{"compound": "LaCuZnGa2", "space_group": "I-4m2, No. 119", "method": "r2SCAN", "remark": "metallic, and in good metals electrons carry most of the heat", "Wiedemann–Franz estimate of κ_e at T = 300 K [W/(m K)]": 45, "B/G": 1.76, "longitudinal sound velocity v_L [km/s]": 4.61, "transverse elastic wave velocity v_t [km/s]": 2.62, "average elastic wave velocity v_m [km/s]": 2.92, "Debye temperature [K]": 326, "minimal lattice thermal conductivity (k_min) [W/(m K)]": 0.77}